DFT results

rev-vdW-DF2 predicts that Al(CH₃)F₂* → AlF₂* + CH₃* on Mo(110) (remark: this method puts whole depositions too far uphill) has a ΔE of reaction with adsorbates at infinite separation of -0.31 eV. rev-vdW-DF2 gives the reaction Ta(N(CH3)2)2(NH3)* → Ta(N(CH3)2)(NH3)* + N(CH3)2* on N-terminated ε-TaN(10-11) (remark: this method puts whole depositions too far uphill) a ΔE of reaction with adsorbates at infinite separation of -0.03 eV.